Simulation summary

1. (100)-oriented orthorhombic La₆Mg₅Ga surface (space group Cmmm), terminated by La₆Mg₅Ga over La₆Mg₅Ga: r2SCAN meta-GGA outward relaxation of surface Ga atoms relative to the slab center -0.19 angstrom
2. Li2HfF6 (space group P-31m), F vacancy: DD-RSH-CAM (remark: further charges may be stable) (+/0) CTL above the VBM 10.59 eV, (+/0) CTL below the CBM 3.53 eV, (0/-) CTL above the VBM 11.84 eV, (0/-) CTL below the CBM 2.28 eV